First-principles data

Within DFT (LDA), perovskite-phase GdScO3 (film orientation: (110), biaxial strain: 0%, SG: P-1, axes: pseudocubic, a ≤ b) (remark: the same calculation in PBEsol on the r2SCAN+rVV10 structure missed its lab check) is found to have an optical relative permittivity parallel to a of 4.68, a high-frequency dielectric constant along b of 4.96 and an optical permittivity ε_∞ along c of 4.96.
Within DFT (LDA), perovskite BaTiO3 with 1 Cd for Ba in 8 formula units (stress-free, space group Amm2, pseudocubic axes a ≤ b ≤ c) (remark: the same calculation in PBEsol on the r2SCAN+rVV10 structure missed its lab check; functionals give different space groups; one mode may be slightly unstable) is found to have an optical relative permittivity parallel to a of 6.60, a high-frequency dielectric constant along b of 6.17 and an optical permittivity ε_∞ along c of 6.17.